DFT results

monoclinic Mg2CuN2 [C2/m, monoclinic] by r²SCAN (remark: without LO-TO splitting) -> ω_max(Γ) 702 cm⁻¹
monoclinic CsBr2 [C2/m, monoclinic], at the lattice parameters of FrBr2 by r²SCAN -> calculated VBM–CBM gap 2.31 eV